With RPBE//r2SCAN+rVV10, we obtain for the reaction O-H* + SiHCl3 → O-SiHCl2* + HCl (first ligand exchange) on amorphous InGaZnO4 with 6.9 OH per nm² (1.16 nm² cell) (remark: r2SCAN+rVV10 missed its lab check on barriers; a higher saddle may lie on the way; one patch of a glass that a learned potential made) a saddle-point energy relative to the reactant asymptote of 0.16 eV and a reverse activation energy relative to the adsorbed products of 0.38 eV.
With hybrid DFT (HSE06), we obtain for a copper interstitial defect in α-quartz silica (#154) (spin state with total moment 1 μB for defect charge +2 and 0 μB for defect charge +1, metastable form of the defect at charge +1) a (2+/+) charge transition level above the VBM of 1.44 eV and a (2+/+) charge transition level below the CBM of 6.39 eV.